DFT-PBEsol gives an In dopant on a Zn site (next to 3 Se and 1 Te) in triclinic Cd$_{3}$Zn$_{2}$Se$_{3}$Te$_{2}$ [P1] (site fraction 1/6) (remark: doubtful) a net spin magnetisation per cell of 0.158 μB and a largest local magnetic moment (spin contribution) of 0.031 μB.
DFT-PBEsol predicts that Cd substituting for Li in Li2O [Fm-3m] (2.5% Cd) has a net spin magnetisation per cell of 0.999 μB and a largest local magnetic moment (spin contribution) of 0.172 μB.